InPd₃Mg₄ (space group P4/mmm), under uniaxial strain of +2.4% in the [001] direction, other dimensions fixed by rSCAN => calculated band-gap energy 0.0 eV
Al₆Ga₂Mn (space group P-62m), +2% uniaxial deformation along [0001] by r2SCAN => mean atomic volume 16 Å³/atom